crystal, symmetry, functional, remark, result, observed
YSc4AlN6, #164, r²SCAN, -, "C13 93.29 GPa; C33 450.8 GPa; C44 144.2 GPa; polycrystalline Poisson's ratio ν (Hill average) 0.218; longitudinal sound velocity v_l (polycrystalline) 9.347 km s⁻¹; speed of sound (shear waves, polycrystal) 5.610 km s⁻¹", -
MoIr2Cu, #123, HSEsol, -, "C13 228.0 GPa; C33 371.3 GPa; C44 175.5 GPa; polycrystalline Poisson's ratio ν (Hill average) 0.291; longitudinal sound velocity v_l (polycrystalline) 5.404 km s⁻¹; speed of sound (shear waves, polycrystal) 2.936 km s⁻¹", -
AuInO2, #166, PBEsol, -, "C13 114.3 GPa; C33 339.4 GPa; C44 16.70 GPa; polycrystalline Poisson's ratio ν (Hill average) 0.383; longitudinal sound velocity v_l (polycrystalline) 4.311 km s⁻¹; speed of sound (shear waves, polycrystal) 1.877 km s⁻¹", -
zirconium nitride, #194, PBEsol, -, "C13 133.8 GPa; C33 543.0 GPa; C44 122.6 GPa; polycrystalline Poisson's ratio ν (Hill average) 0.252; longitudinal sound velocity v_l (polycrystalline) 8.001 km s⁻¹; speed of sound (shear waves, polycrystal) 4.604 km s⁻¹", ZrN (Fm-3m): Poisson's ratio = 0.25
RbNaCdSe2, #119, PBEsol, -, "C13 10.86 GPa; C33 32.64 GPa; C44 4.80 GPa; polycrystalline Poisson's ratio ν (Hill average) 0.302; longitudinal sound velocity v_l (polycrystalline) 2.793 km s⁻¹; speed of sound (shear waves, polycrystal) 1.487 km s⁻¹", -
Mn2Pt3, #139, PBEsol, not the ground state, C13 176.3 GPa; C33 271.8 GPa; C44 101.2 GPa; maximum local spin moment 3.646 μB; polycrystalline Poisson's ratio ν (Hill average) 0.333; longitudinal sound velocity v_l (polycrystalline) 4.168 km s⁻¹, -
BaMgAu2, #166, PBEsol, -, "C13 28.52 GPa; C33 63.95 GPa; C44 19.00 GPa; polycrystalline Poisson's ratio ν (Hill average) 0.300; longitudinal sound velocity v_l (polycrystalline) 2.964 km s⁻¹; speed of sound (shear waves, polycrystal) 1.585 km s⁻¹", -
La2PdCu, #123, HSE06, -, "C13 43.34 GPa; C33 93.38 GPa; C44 11.89 GPa; polycrystalline Poisson's ratio ν (Hill average) 0.369; longitudinal sound velocity v_l (polycrystalline) 3.340 km s⁻¹; speed of sound (shear waves, polycrystal) 1.523 km s⁻¹", -
Li4AgCl5, #166, PBEsol, -, "C13 25.90 GPa; C33 68.60 GPa; C44 13.91 GPa; polycrystalline Poisson's ratio ν (Hill average) 0.308; longitudinal sound velocity v_l (polycrystalline) 4.405 km s⁻¹; speed of sound (shear waves, polycrystal) 2.322 km s⁻¹", -
La2Hf2O5Se2, #139, PBEsol, -, "C13 82.95 GPa; C33 159.4 GPa; C44 36.62 GPa; polycrystalline Poisson's ratio ν (Hill average) 0.305; longitudinal sound velocity v_l (polycrystalline) 5.137 km s⁻¹; speed of sound (shear waves, polycrystal) 2.721 km s⁻¹", -
Sc2ZrGa, #123, HSE06, -, "C13 66.29 GPa; C33 107.8 GPa; C44 86.60 GPa; polycrystalline Poisson's ratio ν (Hill average) 0.228; longitudinal sound velocity v_l (polycrystalline) 5.599 km s⁻¹; speed of sound (shear waves, polycrystal) 3.322 km s⁻¹", -
W2Co3Cu, #166, PBEsol, -, C13 188.2 GPa; C33 472.0 GPa; C44 130.2 GPa; maximum local spin moment 0.387 μB; polycrystalline Poisson's ratio ν (Hill average) 0.291; longitudinal sound velocity v_l (polycrystalline) 5.829 km s⁻¹, -
BaMgAuAg, #160, PBEsol, -, C13 22.65 GPa; C33 56.64 GPa; C44 15.62 GPa; Drude plasma energy ħω_p averaged over directions 4.767 eV; Drude plasma frequency for light polarized in the basal plane 5.294 eV; intraband plasma energy for polarisation parallel to the c axis 3.480 eV, -
LiSrBi, #194, PBEsol, -, C13 18.61 GPa; C33 43.48 GPa; C44 28.72 GPa; median of the optical transition energies 2.519 eV; polycrystalline Poisson's ratio ν (Hill average) 0.176; longitudinal sound velocity v_l (polycrystalline) 3.385 km s⁻¹, -
AgHf2Ti, #123, HISS, -, "C13 91.53 GPa; C33 160.1 GPa; C44 82.09 GPa; polycrystalline Poisson's ratio ν (Hill average) 0.264; longitudinal sound velocity v_l (polycrystalline) 4.328 km s⁻¹; speed of sound (shear waves, polycrystal) 2.452 km s⁻¹", -
MgZr2C, #160, PBEsol, -, C13 34.29 GPa; C33 152.5 GPa; C44 3.89 GPa; Drude plasma energy ħω_p averaged over directions 3.256 eV; Drude plasma frequency for light polarized in the basal plane 3.601 eV; intraband plasma energy for polarisation parallel to the c axis 2.421 eV, -
CsRbLi2Te2, #99, PBEsol, -, "C13 12.05 GPa; C33 25.96 GPa; C44 7.20 GPa; polycrystalline Poisson's ratio ν (Hill average) 0.264; longitudinal sound velocity v_l (polycrystalline) 2.761 km s⁻¹; speed of sound (shear waves, polycrystal) 1.564 km s⁻¹", -
RbBeSb, #187, AM05, -, "C13 5.41 GPa; C33 48.62 GPa; C44 13.00 GPa; polycrystalline Poisson's ratio ν (Hill average) 0.207; longitudinal sound velocity v_l (polycrystalline) 3.850 km s⁻¹; speed of sound (shear waves, polycrystal) 2.340 km s⁻¹", -
Ti2TaBi, #123, r²SCAN, -, "C13 80.00 GPa; C33 234.3 GPa; C44 71.08 GPa; polycrystalline Poisson's ratio ν (Hill average) 0.279; longitudinal sound velocity v_l (polycrystalline) 4.558 km s⁻¹; speed of sound (shear waves, polycrystal) 2.523 km s⁻¹", -
AuAgCu, #107, PBEsol, -, C13 142.8 GPa; C33 159.2 GPa; C44 64.90 GPa; Drude plasma energy ħω_p averaged over directions 8.277 eV; Drude plasma frequency for light polarized in the basal plane 8.364 eV; intraband plasma energy for polarisation parallel to the c axis 8.100 eV, -
SrIrO6I, #149, PBEsol, -, "C13 55.24 GPa; C33 100.7 GPa; C44 41.58 GPa; polycrystalline Poisson's ratio ν (Hill average) 0.299; longitudinal sound velocity v_l (polycrystalline) 4.877 km s⁻¹; speed of sound (shear waves, polycrystal) 2.612 km s⁻¹", -
Ga3Al2P4As, #160, PBEsol, -, C13 41.06 GPa; C33 165.3 GPa; C44 42.19 GPa; polycrystalline Poisson's ratio ν (Hill average) 0.255; Vickers hardness H_V from an empirical formula 7.255 GPa; longitudinal sound velocity v_l (polycrystalline) 6.286 km s⁻¹, -
ordered VSe1.5Te0.5, #187, rVV10, -, C13 17.41 GPa; C33 40.64 GPa; C44 9.28 GPa; maximum local spin moment 0.960 μB; polycrystalline Poisson's ratio ν (Hill average) 0.309, -
Ti2RhNi, #123, r²SCAN, -, "C13 165.7 GPa; C33 242.2 GPa; C44 50.80 GPa; polycrystalline Poisson's ratio ν (Hill average) 0.383; longitudinal sound velocity v_l (polycrystalline) 5.783 km s⁻¹; speed of sound (shear waves, polycrystal) 2.522 km s⁻¹", -